Simulation summary

NH/Ir(111), clean surface, non-dissociative adsorption, θ = 0.98 nm⁻² / rev-vdW-DF2 / shortest bond from adsorbate N to surface Ir 2.01 Å